formula	system	theory	remark	result
amorphous Al2O3 with 7.2 OH/nm²	reaction O-H* + AlMe2(OiPr) → O-AlMe2* + iPrOH (AlMe2(OiPr) = isopropoxodimethylaluminium) at a full inhibitor layer of (dimethylamino)trimethylsilane (bound by SiMe3(NMe2) + H* → SiC3H9* + C2H7N; 2.7 per nm²), supercell area 1.11 nm², p_gas = 10 Pa	transition-state theory on HSE06-D3(BJ)//r²SCAN+rVV10	not checked against measurements; from a constrained structure, not a true saddle; one patch of a glass that a learned potential made; the slab has a lower form; the top may be a constrained point on the way into the layer; with estimated vibrations	E_a(from adsorbed state, 250 °C) in the Arrhenius rate law 1.00 eV; log10[k(250 °C)/s⁻¹] for the adsorbed precursor state reacting 3.5; log10(k_rev/s⁻¹) at 250 °C 1.6; log10 γ (γ = reaction probability per collision) at 250 °C -7.8
F occupying the oxygen site in a-InGaZnO4	originally four-coordinate O site, 1.89 Å to Ga, 2.07 Å to Zn, 2.13 Å to In, 2.15 Å to Zn, Fermi level at the bottom of the conduction band, ½F2 and ½O2 as references	r2SCAN meta-GGA	a learned potential made the glass; not checked against measurements; one site in one model	formation energy at charge +1 -1.15 eV
gaseous SnCl3(NCO)	name: trichloro(isocyanato)tin	r²SCAN-D4//ωB97X-D3(BJ)	not checked against measurements	ionisation energy (vertical) 10.88 eV; adiabatic ionization energy 10.64 eV; E(neutral) − E(anion) with both at the neutral equilibrium geometry 1.29 eV; adiabatic electron affinity 2.66 eV; E(neutral) − E(anion) at the anion's equilibrium geometry 3.82 eV
clean (110)-oriented NiAl surface	surface Al atom (bonded to 6 Ni and 3 Al, and to Cl of the adsorbate; 0.2 Å above the adsorbate-free surface's top heavy atom; one of 4 alike) beside reacted SnCl4 (split into Cl3Sn (on Al and Ni) and Cl (on Al and Ni)), 1.08 nm⁻² coverage	RPBE ΔSCF on r²SCAN+rVV10 geometries	its lab check passed, but had no case like this; other products may be lower	Al 2p3/2 binding energy shift relative to the substrate peak 0.37 eV
rock-salt MgO with 1 Be for Mg in 16 formula units	(001) film at -1% biaxial strain, space group Cm, pseudocubic axes a ≤ b, single domain at 0 K and fixed strain	DFT-LDA	not checked against measurements; r2SCAN+rVV10 misses the rise in permittivity seen in real (Be,Mg)O films	large-signal out-of-plane permittivity over ±1 MV/cm 10.8; induced polarization along the film normal at E = 1 MV/cm (stiffer bias polarity) 0.87 μC/cm2; stored energy density at an out-of-plane field of 1 MV/cm in the stiffer direction 0.43 J/cm³
polar Pca2₁ Hf0.5Zr0.5O2 containing Be on 3.12% of cation sites together with compensating O-site vacancies on 1.56% of O sites	(111) film, +2% biaxial strain, Zr16Hf15BeO63 SQS cell, single domain, axis 1 = long axis, axis 3 ∥ P (fluorite reference)	DFT-LDA	not checked against measurements	stiffness coefficient C44 78 GPa; stiffness coefficient C55 66 GPa; stiffness coefficient C66 102 GPa
bond cleavage in Ta(CH3)2Cl2* yielding Ta(CH3)2Cl* + Cl* on ε-TaN(10-11) terminated by N atoms	-	rev-vdW-DF2	this method missed its lab check	barrier height from the adsorbed reactant to the transition state 0.15 eV
non-crystalline In–Ga–Zn oxide with [In]:[Ga]:[Zn] = 3:1:1	O atom (bonded to 3 In and 1 Zn; 3.59 Å from the defect) at an O vacancy (charge +2; the missing O was bonded to 2 In and 2 Zn; nearest metals In at 2.0 Å, Zn at 2.3 Å, Zn at 2.3 Å, In at 3.0 Å and Zn at 3.4 Å)	r2SCAN meta-GGA	such values missed their lab check; a learned potential made the glass; includes a lasting rearrangement of the glass	¹⁷O quadrupolar coupling constant C_Q 2.29 MHz; quadrupolar asymmetry parameter η_Q 0.66
MoCl4(g) + 2/3 B2H6(g) → Mo(s) + 4/3 BCl3(g) + 2 H2(g)	-	ωB97M(2) with measured sublimation enthalpies	the same calculation in ωB97M-V missed its lab check	enthalpy change of the reaction at 298 K -2.24 eV
amorphous indium gallium oxide with an atomic In:Ga ratio of 3:1	Ga atom (bonded to 4 O at 1.82 to 1.87 Å), non-defective cell, melt-quench realization 4	LAK on r²SCAN geometries	such values missed their lab check; a learned potential made the glass	nuclear quadrupole coupling constant C_Q of ⁷¹Ga 9.1 MHz
water-induced Si–O bond scission in aqueous Si(OH)3-OSi(OH)3 (a molecular model of SiO2)	1 further explicit water, in pure water, associative path	ωB97M-V/C-PCM//B3LYP-D4	this method missed its lab check; the change with temperature is unreliable	log10(k_Eyring/s⁻¹) per bond at 80 °C in pure water -5.1; log10(k_Eyring/s⁻¹) per bond at 160 °C in pure water -3.5
ZnMe2 adsorbed on bare NiSi(010), in the setting Pnma, whose b is the shortest axis	coverage 0.89 per nm², reacted: split into ZnCH3 (on Ni and Si) and CH3 (on Si), 1 Zn-C bond opened	rev-vdW-DF2	not checked against measurements; the thin slab distorts; the surface is metastable, as it has a lower form; other products may be lower	energy change on reactive adsorption of the gas-phase molecule (negative if exothermic) -2.15 eV